DFT-r2SCAN predicts that TiAlSb (titanium aluminum antimonide) [I4/mmm] has a calculated energy gap including spin-orbit interaction of 0.00 eV.

r²SCAN+rVV10 predicts that ordered In$_{0.875}$Al$_{0.125}$As [F-43m] has a per-atom electron population of the occupied As(4p) states of 3.8 and a band center ε_4p − E$_{VBM}$ of occupied As states of -2.58 eV.